DFT results

| crystal | case | method | remark | result |
|---|---|---|---|---|
| amorphous SiO2 with a surface OH density of 4.1 nm⁻² | etch step (*O)3SiF + PF5(g) → (*O)2SiF2 + *OPF4 (PF5 breaking the Si-O back bond), Si center, neighbors before reaction F (1.56 Å), O (1.61 Å), O (1.62 Å) and O (1.63 Å), scission of the 1.61 Å bond, 1.45 nm² cell | RPBE//r2SCAN+rVV10 | not checked against measurements; one patch of a glass that a learned potential made; one site of one small amorphous model; the surface is metastable, as it has a lower form | adsorption energy before reaction (negative if bound) 0.04 eV; reaction energy (from the separated reactants to the product) 0.89 eV; reaction energy (from the separated reactants to the product, at the best site found) -0.83 eV |
| surface-fluorinated α-Al2O3(0001), 15.3 F nm⁻² | ligand transfer F* + Hhfac → hfac* + HF, which hands hfac to a top Al atom (originally bonded to 3 O and 3 F), in-plane supercell area: 1.37 nm2 | rev-vdW-DF2//r2SCAN+rVV10 | not checked against measurements | adsorption energy before reaction (negative if bound) -0.40 eV; reaction energy (from the separated reactants to the separated products, in the surface's lowest form found) 1.76 eV |
| Si(111), with one H on each top Si atom | etch step (*Si)SiF3 + H2O(g) → *SiH + SiF3(OH)(g) (H2O breaking the last Si-Si back bond), 1.15 nm² cell | HSE06-D3(BJ)//r2SCAN+rVV10 | not checked against measurements | adsorption energy before reaction (negative if bound) -0.18 eV; reaction energy (from the separated reactants to the separated products) -0.66 eV; reaction energy (from the separated reactants to the adsorbed products, before desorption) -0.94 eV; desorption energy of the gaseous product 0.27 eV |
| HfO2(-111) (monoclinic phase, bare surface) | ligand transfer O* + SOCl2 → O-SOCl* + Cl*, which hands Cl to a top Hf atom (originally bonded to 6 O), in-plane supercell area: 1.31 nm2 | HSE06-D3(BJ)//r2SCAN+rVV10 | not checked against measurements | adsorption energy before reaction (negative if bound) -1.35 eV |
| otherwise H-covered 4H-SiC(000-1) with bilayer steps | reaction H(g) + Cl* → HCl(g) (abstraction by a radical) at a surface Si atom at a step's edge, a neighbouring Si bears H, 2.62 nm² cell | ωB97M-V//r2SCAN+rVV10 with a CCSD(T) cluster correction | not checked against measurements | adsorption energy before reaction (negative if bound) 0.00 eV; reaction energy (from the separated reactants to the separated products) 0.35 eV; reaction energy (from the separated reactants to the adsorbed products, before desorption) 0.17 eV; desorption energy of the gaseous product 0.18 eV |
| H/Si0.5Ge0.5(100)-(2×1) at a coverage of one H on each dimer atom | etch step (*Ge)2(*SiH)Ge(OH) + H2O(g) → (*Ge)(*SiH)Ge(OH)2 + *GeH (H2O breaking the Ge-Ge back bond), lateral cell size: 1.22 nm² | HSE06-D3(BJ)//r2SCAN+rVV10 | not checked against measurements; one random arrangement of the alloy | adsorption energy before reaction (negative if bound) -0.45 eV; reaction energy (from the separated reactants to the product) 0.50 eV |
| Si3N4 (amorphous, surface NH2: 4.3 nm⁻², surface NH: 4.3 nm⁻²) | etch step (*N)2(*NH)Si(NH2) + H2O(g) → (*N)2Si(NH2)(OH) + *NH2 (H2O breaking the Si-N back bond (to *NH)), scission of the 1.71 Å bond at the Si with starting Si-N bonds of 1.71, 1.71, 1.81 and 1.85 Å, in-plane cell area 1.16 nm² | r2SCAN+rVV10 | not checked against measurements; one patch of a glass that a learned potential made; one site of one small amorphous model; the surface is metastable, as it has a lower form | adsorption energy before reaction (negative if bound) -0.73 eV; reaction energy (from the separated reactants to the product, at the best site found) 1.71 eV |
| tetragonal SrTiO3(001) (clean, SrO-terminated) | etch step *Sr + *OH + HCl(g) → *Sr-Cl + H2O(g) (HCl turning OH into H2O, with its Cl going to Sr; once the site has reacted with 1 HCl), in-plane supercell area: 1.21 nm2 | ωB97M-V//r2SCAN+rVV10 | not checked against measurements | adsorption energy before reaction (negative if bound) -0.56 eV; reaction energy (from the separated reactants to the separated products) -0.96 eV; reaction energy (from the separated reactants to the adsorbed products, before desorption) -1.99 eV; desorption energy of the gaseous product 1.03 eV |
| bare Ir(111) | etch step CH3F(g) → CH3 (on 1 Ir) + F (on 1 Ir) (CH3F breaking its C-F bond), 1.02 nm² cell | rev-vdW-DF2//r2SCAN+rVV10 | not checked against measurements | adsorption energy before reaction (negative if bound) -0.20 eV; reaction energy (from the separated reactants to the product) -0.54 eV |
| monolayer WS2 | etch step Cl2(g) → Cl (held as an anion, near the surface but with no covalent bond to it) + Cl (on 1 S) (Cl2 breaking its Cl-Cl bond), in-plane supercell area: 1.39 nm2 | RPBE//r2SCAN+rVV10 | not checked against measurements | adsorption energy before reaction (negative if bound) 0.05 eV; reaction energy (from the separated reactants to the product) 1.80 eV |
| otherwise H-passivated Si(001)-2×1 surface | reaction Ge2H6(g) → GeH3* + GeH3* (dissociative adsorption; GeH3 goes to the Ga atom and GeH3 to the Si atom) at the two atoms of one dimer (bare Si and bare Ga), 2.36 nm² simulation cell | RPBE//r2SCAN+rVV10 | not checked against measurements | adsorption energy before reaction (negative if bound) 0.21 eV; reaction energy (from the separated reactants to the product) -0.46 eV |
| AlN(10-10), with one NH2 on each top Al and one H on each top N | reaction N-AlEt2* + H → N-AlEt* + C2H6 (ligand's removal by a hydrogen atom; following N-H* + AlEt3 → N-AlEt2* + C2H6; the grafted Al is bonded to one N and one NH2 of the surface), 0.93 nm² cell | rev-vdW-DF2//r2SCAN+rVV10 | not checked against measurements | adsorption energy before reaction (negative if bound) -0.20 eV; reaction energy (from the separated reactants to the separated products) -1.53 eV; reaction energy (from the separated reactants to the adsorbed products, before desorption) -1.75 eV; desorption energy of the gaseous product 0.22 eV |